Simulation summary

crystal	space group	case	functional	remark	result
IrAl	Pm-3m	bound P–vacancy pair, with the vacancy on the Ir site,, P coordination: 8 Al + 6 Ir	r2SCAN+rVV10 on rescaled r2SCAN geometries	not checked against measurements; the real crystal is probably full of vacancies, unlike this ideal one; the small cell strains the interstitial, raising its energy	binding energy of interstitial P to the vacancy (positive if they attract, without zero-point energy) 4.06 eV; binding energy of interstitial P to the vacancy (positive if they attract, with zero-point energy from r2SCAN) 4.10 eV
Al3Sc	Pm-3m	bound P–vacancy pair, with the vacancy on the Sc site,, P coordination: 8 Al + 1 Sc	r2SCAN meta-GGA	not checked against measurements	binding energy of interstitial P to the vacancy (positive if they attract, without zero-point energy) 1.34 eV; binding energy of interstitial P to the vacancy (positive if they attract, with zero-point energy) 1.35 eV